crystal  space group  case  method  remark  lowest zone-centre optic mode frequency (negative when imaginary) [cm-1]
Mo6 Ta4 Ti1 Zr1  C2/m  at 7.5 GPa  HSE  -  108.2
At2 Cs2 K2 O1  I4/mmm  on the lattice of Cs2Rb2OAt2  HSE  -  27.11
Ruddlesden-Popper Sr₃Fe₂O₆  -  +4.5% shear strain between [001] and [110]  r²SCAN  not the ground state  85.51
Nb1 Pt2  Immm  +1.6% biaxial strain in the (001) plane, other dimensions held  PET-MAD-S 1.6 (machine-learned potential)  -  91.51